DFT results

Task: estimate the r²SCAN+U result for O6 Sr3 V2 in P$\bar{1}$, No. 2.
Answer: electron density of states mass 11 m_e, effective density of conduction states at 300 K 8.7e+20 per cm³, distance to the next conduction band of its spin 0.00 eV, hole mass 6.7 m_e, hole density of states mass 6.4 m_e and effective density of valence states at 300 K 4e+20 per cm³

Q: What does r2SCAN give for WRu3 in Pmmn?
A: The states at the Fermi level per eV per atom of its element (W 5d) is 0.67 and the states at the Fermi level per eV per atom of its element (Ru 4d) is 0.97.

Q: What does r2SCAN give for Au1 Na4 Tl1 in Fmmm, No. 69?
A: The field gradient Vzz (Tl) is -10.2 ×10²¹ V/m² and the field gradient's asymmetry (Tl) is 0.11.

Q: What does r²SCAN+rVV10 give for C$_{18}$H$_{16}$O$_3$ in P2$_1$, No. 4?
A: The mean Bader charge (C) is 0.11 e, the mean Bader charge (H) is 0.10 e and the mean Bader charge (O) is -1.20 e.

Task: estimate the r²SCAN+rVV10 result for Ge2 Ir1 Ni1 Sr2 in Ibam, No. 72.
Answer: resistivity times mean free path along worst axis 34.1 ×10⁻¹⁶ Ω m²

Q: What does r²SCAN+rVV10 give for Fr2 I8 Pb3 in C2/m, No. 12?
A: The mean Bader charge (Fr) is 0.84 e, the mean Bader charge (Pb) is 1.02 e and the mean Bader charge (I) is -0.59 e.

Task: estimate the r2SCAN result for Au1 In1 La1 Pd1 in R3m, No. 160.
Answer: formation energy -0.79 eV/atom

Task: estimate the r2SCAN result for Co1 Rh3 V2 in Cmmm, No. 65.
Answer: mean spins with what they induce (V) 0.91 μB and mean spins with what they induce (Co) 1.6 μB

Q: What does r2SCAN give for Pr5NiPb3 in P63/mcm?
A: The net spin moment without 4f moments (with spin-orbit coupling) is 0.29 μB per formula unit.

Task: estimate the HSE06 result for Ba1 F7 Fe1 Mn1 in C2/c, No. 15.
Answer: sizes of the largest moments within atomic spheres (Mn) 4.26 μB, sizes of the largest moments within atomic spheres (Fe) 4.09 μB and sizes of the largest moments within atomic spheres (F) 0.10 μB

Q: What does r2SCAN give for Pt2 Sc2 Sr1 in I4/mmm, No. 139?
A: The bulk modulus is 84 GPa.

Q: What does r2SCAN give for Cu8Al2Ge in C2/m?
A: The formation energy is -0.11 eV/atom.

Q: What does r2SCAN give for Am1 O4 Y1 in R$\bar{3}$m, No. 166?
A: The nearest neighbours (Am–O) is 2.15 Å and the nearest neighbours (Y–O) is 2.36 Å.

Task: estimate the r²SCAN+U result for Cu1 Mn1 O4 V1 in Cmcm, No. 63.
Answer: distance to the next valence band of its spin 0.00 eV

Q: What does r²SCAN+rVV10 give for Cu1 K1 Se3 Te1 in P2$_1$/m, No. 11?
A: The permittivity at 633 nm (ε1) is 16 and the permittivity at 633 nm (ε2) is 9.7.

Q: What does r2SCAN give for In5 La1 Sc4 in P4/mmm, No. 123?
A: The elastic constant (C11) is 70.2 GPa, the elastic constant (C12) is 64.4 GPa, the elastic constant (C13) is 60.7 GPa, the elastic constant (C33) is 85.0 GPa, the elastic constant (C44) is 56.8 GPa and the elastic constant (C66) is 55.4 GPa.

Q: What does r²SCAN+rVV10 give for Br12 Ir1 Sc7 in R$\bar{3}$, No. 148?
A: The mean Bader basin volume (Sc) is 11.4 Å³, the mean Bader basin volume (Ir) is 34.6 Å³ and the mean Bader basin volume (Br) is 35.1 Å³.

Task: estimate the r2SCAN result for Fe2CuGe2 in Pmma.
Answer: plasma frequency 2.19 eV, rms Fermi velocity 2.94 ×10⁵ m/s, resistivity times mean free path 34.0 ×10⁻¹⁶ Ω m², lowest plasma frequency 2.06 eV, highest plasma frequency 2.28 eV and resistivity times mean free path along best axis 31.0 ×10⁻¹⁶ Ω m²

Q: What does r²SCAN + spin-orbit coupling give for Ba3 O6 Te1 in R$\bar{3}$, No. 148?
A: The valence spin splitting is 0.00 meV, the valence spin splitting coefficient α is 0.00 eV Å, the conduction spin splitting is 0.00 meV and the conduction spin splitting coefficient α is 0.00 eV Å.

Task: estimate the r²SCAN+rVV10 result for Ba2 Bi1 Pd2 in C2/c, No. 15.
Answer: interband ε2 (0.5 eV) 35, interband ε2 (0.75 eV) 15, interband ε2 (1 eV) 14, interband ε2 (1.25 eV) 19, interband ε2 (1.5 eV) 16 and interband ε2 (2 eV) 13

Q: What does r²SCAN+rVV10 give for BaAlPbH in P3m1?
A: The bulk over shear modulus is 1.25, the longitudinal sound speed is 3.68 km/s, the transverse sound speed is 2.29 km/s, the mean sound speed is 2.52 km/s, the Debye temperature is 258 K and the minimum lattice thermal conductivity is 0.54 W/(m K).

Task: estimate the HSE06 result for Li$_2$C$_6$H$_4$O$_8$S$_2$·2H$_2$O in P$\bar{1}$, No. 2.
Answer: calculated least direct gap 4.18 eV and calculated band gap with spin-orbit coupling 4.18 eV

Q: What does r²SCAN+U give for O6 Sc1 Ta1 V2 in R3, No. 146?
A: The effective density of valence states at 300 K is 3.1e+20 per cm³, the distance to the next valence band of its spin is 0.04 eV and the distance to the valence top of the other spin is 0.02 eV.

Task: estimate the r2SCAN result for Ni9 Si2 W1 in P4/mmm, No. 123.
Answer: interband ε2 (3 eV) 17 and interband ε2 (5 eV) 8.4

Q: What does r2SCAN give for Ni1 Sn3 Y1 in I4mm, No. 107?
A: The field gradient Vzz (Y) is -1.33 ×10²¹ V/m², the field gradient's asymmetry (Y) is 0.00, the field gradient Vzz (Ni) is -2.11 ×10²¹ V/m², the field gradient's asymmetry (Ni) is 0.00, the quadrupole coupling size (Ni) is 8.27 MHz and the highest NQR line (Ni) is 4.14 MHz.

Q: What does r²SCAN+rVV10 shifted to the HSE06 gap give for Cs1 Ge1 O1 Se2 Tl1 in C2/m, No. 12?
A: The refractive index at 589 nm (along b) is 2.29, the refractive index at 589 nm (nearly perpendicular to the ab plane) is 2.34 and the refractive index at 589 nm (at 3° from a) is 2.54.

Task: estimate the r²SCAN+rVV10 result for C$_{16}$H$_{18}$ClNO$_3$ in P$\bar{1}$, No. 2.
Answer: electron effective mass 7.20 m_e

Task: estimate the r2SCAN result for ZrCoZnAl in F-43m.
Answer: colour CIELAB (L*) 76, colour CIELAB (a*) 0.00, colour CIELAB (b*) 2 and colour CIELAB (C*) 2

Q: What does r2SCAN give for Ag7 Pt5 in Pm, No. 6?
A: The resistivity times mean free path along worst axis is 19.4 ×10⁻¹⁶ Ω m².

Task: estimate the r2SCAN result for La2 Mg1 Rh2 in P4/mbm, No. 127.
Answer: interband ε2 (3 eV) 13 and interband ε2 (5 eV) 7.2

Q: What does r2SCAN give for Y2Ni3Rh in R-3m?
A: The mean Bader charge (Y) is 1.53 e, the mean Bader charge (Ni) is -0.62 e and the mean Bader charge (Rh) is -1.20 e.

Q: What does r²SCAN+rVV10 give for S1 Tl2 in P31m, No. 157?
A: The mean Bader charge (Tl) is 0.48 e and the mean Bader charge (S) is -0.96 e.